{"compound": "Co1 Ni1 Pt2 W2", "space_group": "P4mm", "method": "DFT (LDA)", "magnetization M [μB/atom]": 0.34}
{"compound": "Cr1 Te4 Ti2", "space_group": "C2/m", "system": "uud state", "method": "DFT-PBEsol", "magnetization M [μB/atom]": 0.15}
{"compound": "SrBiFeZrO6", "space_group": "R3", "method": "B1WC", "remark": "not the ground state", "magnetization M [μB/atom]": 0.50}
{"compound": "Ag3 Co1", "space_group": "Pm3̄m", "method": "r2SCAN+rVV10", "remark": "doubtful", "magnetization M [μB/atom]": 0.50}
{"compound": "VFe", "space_group": "P4/mmm", "method": "DFT-PBEsol", "magnetization M [μB/atom]": 0.39, "experiment": "VFe (CuZn type, Pm-3m): saturation moment per atom = 0.49 μB (0 K, ordered state)"}
{"compound": "FeMg6Ge2", "space_group": "P-62m", "system": "-1.5% biaxial strain in the (11-20) plane", "method": "HSE03", "magnetization M [μB/atom]": 0.31}
{"compound": "Mn1 Pt9 Ta2", "space_group": "P4/mmm", "method": "WC", "magnetization M [μB/atom]": 0.41}
{"compound": "Fe3Cu4", "space_group": "R3", "system": "+3% biaxial strain in the (10-10) plane", "method": "DFT (r2SCAN)", "magnetization M [μB/atom]": 1.23}
{"compound": "Ba1 K2 Mn1 O8 V2", "space_group": "P3̄m1", "method": "DD-RSH-CAM", "magnetization M [μB/atom]": 0.36}
{"compound": "Cr2 Hg1 O4", "space_group": "I4₁/amd", "system": "(100)-plane biaxial strain: -2%", "method": "DFT (r2SCAN)", "magnetization M [μB/atom]": 0.00}
{"compound": "B2 Co3 Zn2", "space_group": "Cmmm", "method": "DFT (r2SCAN)", "magnetization M [μB/atom]": 0.46}
{"compound": "Co2 Mn3 Ni4 Pt3", "space_group": "P2/m", "system": "+2.25% shear, axes [100] and [010]", "method": "vdW-DF2", "magnetization M [μB/atom]": 1.32}